DFT results

At the HSE06 level, the neutral oxygen interstitial (Oᵢ) in In2 N1 Ti6 in P-3m1, trigonal (27-atom supercell) shows a DOS within ~0.4 eV of EF of 0.677 states/eV per atom.
At the LDA (VWN) level, B2 VRu in Pm-3m, cubic shows a DOS within ~0.4 eV of EF of 1.655 states/eV per atom.
At the v2-sregTM level, a lead dopant on an indium site (PbIn) (next to 2 Ca, 8 In and 2 Rh) in Ca1 In4 Rh1 in Pmma, orthorhombic (substitution level 1/16) shows a DOS within ~0.4 eV of EF of 0.269 states/eV per atom.
At the HSE06 level, an antimony dopant on a tantalum site (SbTa) (site 2 of 4) in C1 N3 Nb4 Ta4 in P3m1, trigonal (substitution level 1/16) shows a DOS within ~0.4 eV of EF of 0.344 states/eV per atom.